{"compound": "C10H13NO2S", "space_group": "P-1", "method": "r²SCAN+rVV10", "mean Bader basin volume (C) [Å³]": 11.0, "mean Bader basin volume (H) [Å³]": 6.4, "mean Bader basin volume (O) [Å³]": 18.3, "mean Bader basin volume (N) [Å³]": 13.5, "mean Bader basin volume (S) [Å³]": 5.6}
{"compound": "lead bromochloride", "space_group": "Pnma", "method": "r²SCAN+rVV10", "mean Bader basin volume (Pb) [Å³]": 23.2, "mean Bader basin volume (Br) [Å³]": 32.4, "mean Bader basin volume (Cl) [Å³]": 25.7}